{"compound": "the reaction cyclo[CH(O)CH2CH2CHCHCH]* → chd* + O* on Ru(10-11)", "system": "chd: 1,3-cyclohexadiene", "method": "harmonic transition-state theory on rev-vdW-DF2", "remark": "this method missed its lab check on barriers", "log10 of the forward rate constant in s⁻¹ (200 °C)": 9.0, "log10 of the forward rate constant in s⁻¹ (300 °C)": 9.8, "log10 of the forward rate constant in s⁻¹ (400 °C)": 10.5, "log10 of the backward rate constant in s⁻¹ (300 °C, per site at unit coverages)": 0.3}
{"compound": "reaction Mo(N(CH3)2)2* + O* → Mo(CH3NCH2)(N(CH3)2)* + OH* on Mo(110)", "method": "harmonic transition-state theory on r²SCAN+rVV10//rev-vdW-DF2", "remark": "the same calculation in rev-vdW-DF2 missed its lab check on barriers", "log10 of the forward rate constant in s⁻¹ (200 °C, per site at unit coverages)": -2.4, "log10 of the forward rate constant in s⁻¹ (300 °C, per site at unit coverages)": 0.2, "log10 of the forward rate constant in s⁻¹ (400 °C, per site at unit coverages)": 2.0, "log10 of the backward rate constant in s⁻¹ (300 °C, per site at unit coverages)": 2.6}